DFT results

La-substituted wurtzite Al₀.₇₅Sc₀.₂₅N (8.33% cation-site substitution), (0001) film, 0% biaxial strain, one Al₃₂Sc₁₂La₄N₄₈ SQS | LDA (remark: the same calculation in r2SCAN+rVV10 missed its lab check) | electromechanical coupling factor kt²: 17.5 %
pristine Al(111), C atom (bonded to 2 H, O and C) of intact adsorbed EtOH, surface coverage 0.91 nm⁻² | r²SCAN on r²SCAN+rVV10 geometries (remark: the hole is probably overscreened in this small cell) | Bader charge on core-ionised C, counting the hole's positive charge: -0.67 e | increase in the adsorbate's Bader electron population with the core hole (an overestimate of the charge transfer): 0.52
the gas-phase ion-pair formation e⁻ + CoF(NH2) → CoF⁺ + NH2⁻ + e⁻ | CCSD(T)//ωB97X-D3(BJ) (remark: not checked against measurements) | thermodynamic threshold (T = 0 K): 11.55 eV
bare Mo(110) surface, reaction Ru(tmm)(CO)3 → Ru(tmm)(CO)2* + CO* (Ru(tmm)(CO)3 = tricarbonyl(trimethylenemethane)ruthenium) at a full inhibitor layer of 3-hexyne (bound by hexyne → C6H9* + ½ H2; 3.3 per nm²), 1.54 nm² slab cell, gas phase at 10 Pa | transition-state theory on r²SCAN+rVV10 (remark: not checked against measurements; from a constrained structure, not a true saddle; with estimated vibrations) | log10 of the net rate per site in s⁻¹ at 150 °C, ignoring competing reactions: -17.5 | log10 of the net rate per site in s⁻¹ at 250 °C, ignoring competing reactions: -14.7 | log10 of the net rate per site in s⁻¹ at 350 °C, ignoring competing reactions: -12.8
slab model of the orthorhombic Pca21 HfO₂ (011) surface (free-standing, 8 cation layers), 37 Å² surface cell with 1 O chemisorbed on each side in a peroxide configuration, polar along [001] | r²SCAN+rVV10 (remark: not checked against measurements; it may have no barrier to the lower form; only metastable) | ⟨q_Bader⟩ of cations in cation layer 7 (numbered from the surface that P points to): 2.66 e | ⟨q_Bader⟩ of cations in cation layer 8 (numbered from the surface that P points to): 2.60 e
bare CoSi2(111), ending in a Si-Co-Si trilayer, surface Si atom (bonded to 3 Co and 3 Si, and to O of the adsorbate; 0.1 Å above the adsorbate-free surface's top heavy atom) beside intact adsorbed acetone, coverage 0.91 per nm² | PBEsol ΔSCF on r²SCAN+rVV10 geometries (remark: its lab check passed, but had no case like this; a bond of the surface opens) | Si 2p3/2 binding energy (referenced to the Fermi level, calibrated to one measured line): 99.61 eV | Si 2p3/2 binding energy shift relative to the substrate peak: 0.04 eV
a-InZnO (In:Zn = 1:3), Zn atom (neighbours O at 1.84, 1.89 and 1.97 Å; nearest metal Zn at 2.80 Å; 2.35 Å from the defect) at an O vacancy (charge +2; the missing O was bonded to 2 In and 1 Zn; nearest metals In at 2.3 Å, Zn at 2.3 Å, In at 2.7 Å, Zn at 2.8 Å and Zn at 2.9 Å) | r²SCAN ΔSCF (remark: not checked against measurements; a learned potential made the glass; without the cell's charged background, about 0.2 eV higher per unit of positive charge) | Zn 2p binding energy relative to the average for zinc in the defect-free film: 0.65 eV
SiO₂/Si₀.₇₅Ge₀.₂₅(001) strained to Si, Si dangling bond (backed by two Si and one Ge, a model of the Pb1 centre) near the interface, 1.0 Å deep in Si₀.₇₅Ge₀.₂₅, measured from interface 1 | HISS (remark: one site in one model; the same calculation in HSE06 failed its lab check on Si and SiC) | Fermi level position above the Si₀.₇₅Ge₀.₂₅ VBM where the stable charge state changes between 0 and -1: 1.11 eV